Calculated properties

DFT-r2SCAN gives an O atom (bonded to 1 Ga and 2 Zn; 3.70 Å from the defect) at an O vacancy holding one H (charge -1; as H on metal; the missing O was bonded to 1 In and 2 Ga; nearest metals Ga at 1.6 Å, In at 1.6 Å, Ga at 2.2 Å, In at 3.1 Å and Ga at 3.6 Å) in amorphous InGaZnO4 (cooled at 3 K/ps) (remark: such values missed their lab check; a learned potential made the glass; metals trap two of the electrons, and in HSE06 such forms are almost never as stable as charge +1) a nuclear quadrupole coupling constant C_Q of ¹⁷O of 5.05 MHz and an EFG asymmetry parameter η of 0.30.

transition-state theory on HSE06-D3(BJ)//r2SCAN+rVV10 predicts that WCl5 adsorbed on amorphous SiO2 with 4.1 OH per 100 Å² of surface (in-plane cell area 1.45 nm², pressure of the gas 10 Pa) (remark: not checked against measurements; one patch of a glass that a learned potential made; the slab has a lower form) has a log₁₀ of the equilibrium fractional surface coverage of the undissociated molecule at 250 °C, reactions excluded of -3.1.